Simulation summary

Calculations on an S atom (in C2H5S; bonded to C, and to 2 Y of the surface) of reacted EtSH (split into C2H5S (on Y) and H (on O)) on hydroxylated bixbyite Y2O3(111) surface with 3.1 bridging OH groups per nm² (coverage 0.52 × 10¹⁴ cm⁻²) with r²SCAN+rVV10 (remark: other products may be lower) yield a bond distance R(S–C) of 1.83 angstrom, a shortest S(adsorbate)–Y(surface) bond length of 2.90 angstrom, a maximum S–Y bond distance to the substrate of 2.92 angstrom and a Δz above the uppermost heavy atom of the adsorbate-free surface of 0.5 angstrom.